Task: estimate the PET-OMat-S (machine-learned potential) result for body-centered cubic V.
Answer: bulk modulus 166 GPa
In experiments on it, the bulk modulus is 161.9 GPa (bcc).

Task: estimate the GFN1-xTB (tight binding) result for Al6P5As (P-4m2).
Answer: bulk modulus 69 GPa